[transition-state theory on r2SCAN+rVV10] non-crystalline SiO2 bearing 4.1 surface OH groups per nm², reaction O-H* + O-GaCl2* → (O)2GaCl* + HCl (later ligand exchange; following O-H* + GaCl3 → O-GaCl2* + HCl; the grafted Ga is bonded to one O and one OH of the surface), 1.45 nm² supercell (remark: this method missed its lab check on barriers; one patch of a glass that a learned potential made; the products lie above the transition state): barrier-crossing rate constant at 100 °C expressed as log10(k/s⁻¹) = -5.1, barrier-crossing rate constant at 200 °C expressed as log10(k/s⁻¹) = -1.2, barrier-crossing rate constant at 300 °C expressed as log10(k/s⁻¹) = 1.3, barrier-crossing rate constant at 400 °C expressed as log10(k/s⁻¹) = 3.1
[transition-state theory on HSE06-D3(BJ)//r2SCAN+rVV10] β-Si3N4(0001) functionalized with 6.0 NH2 and 6.0 NH per square nanometer, reaction N-H* + AlMe2Cl → N-AlMe2* + HCl (first ligand exchange), 1.50 nm² supercell (remark: r2SCAN+rVV10 missed its lab check on barriers; the products lie above the transition state; the saddle may be that of another motion): lg(k/s⁻¹) for passage over the barrier from the adsorbed state at 100 °C = -10.0, lg(k/s⁻¹) for passage over the barrier from the adsorbed state at 200 °C = -5.0, lg(k/s⁻¹) for passage over the barrier from the adsorbed state at 300 °C = -1.7, lg(k/s⁻¹) for passage over the barrier from the adsorbed state at 400 °C = 0.5
[transition-state theory on rev-vdW-DF2//r2SCAN+rVV10] otherwise H-covered Si(111), reaction Si3H8(g) → Si2H5* + SiH3* (dissociative adsorption) at two neighbouring top atoms (bare Si and bare Si), 1.15 nm² cell (remark: r2SCAN+rVV10 missed its lab check on barriers; a lower path may exist): common logarithm of the rate constant in s⁻¹ for the adsorbed reactant to cross the barrier at 800 °C = 9.9, common logarithm of the rate constant in s⁻¹ for the adsorbed reactant to cross the barrier at 1000 °C = 10.3
[transition-state theory on RPBE//r2SCAN+rVV10] Ge(100)-(2×1), with one H on each dimer atom, etch step (*Ge)GeF3 → *GeF + GeF2(g) (GeF2 leaving; once the site has reacted with 2 HF), 1.28 nm² cell (remark: r2SCAN+rVV10 missed its lab check on barriers): lg(k/s⁻¹) for surmounting the energy barrier at 25 °C = 1.8, lg(k/s⁻¹) for surmounting the energy barrier at 250 °C = 6.9, lg(k/s⁻¹) for surmounting the energy barrier at 600 °C = 9.5
[transition-state theory on r2SCAN+rVV10] otherwise H-passivated Si(001)-2×1 surface with rebonded SB steps, reaction CH3* + H* → CH4(g) (recombinative desorption) at two neighbouring rebonded atoms at a step's foot (Si-CH3 and Ge-H), 4.73 nm² surface cell (remark: this method missed its lab check on barriers; a state with two lone dangling bonds may have a lower, spin-polarized form): decadic logarithm of the kinetic constant for passing over the barrier, k in s⁻¹, at 400 °C = -6.6, decadic logarithm of the kinetic constant for passing over the barrier, k in s⁻¹, at 600 °C = -2.0, decadic logarithm of the kinetic constant for passing over the barrier, k in s⁻¹, at 800 °C = 0.9, decadic logarithm of the kinetic constant for passing over the barrier, k in s⁻¹, at 1000 °C = 2.9